DD-PBE0 on HSE06 geometries predicts that N on O's site in monoclinic HfO2 (space group P21/c) (charge 0, spin 1/2, on the O site with 3 Hf at a mean 2.08 Å, about C1 symmetry, nucleus: Hf with 6 O at 2.04 to 2.23 Å and 1 N at 2.10 Å, 2.1 Å from the atom with the most spin) (remark: this charge is never the stable one; the isotropic part lacks core polarization) has a Hf-177 isotropic HFCC of -23.7 MHz and a dipolar ¹⁷⁷Hf hyperfine coupling constant T (A∥ = a$_{iso}$ + 2T) of 0.86 MHz.